Crystal	Symmetry	Functional	Remark	Magnetic moment [μB per atom]
Na3VSe4	R3c	r²SCAN+rVV10	-	0.00
NaNb6Ge6Sb6	P4/nmm	r2SCAN	-	0.00
tetragonal LaInBi	P4/nmm, tetragonal	r²SCAN+rVV10	-	0.00
Fe5O7	Cm	r²SCAN+U	-	0.33
rhombohedral Li3Y7Ge2S8	R3m, rhombohedral	r2SCAN	-	0.00
hexagonal ThCu2Zn3	P6/mmm, hexagonal	r2SCAN	-	0.00
orthorhombic SrNd2O4	Pnma, orthorhombic	r2SCAN	4f moments left out	0.00
La2NiTiO6	P21/c	r2SCAN	-	0.00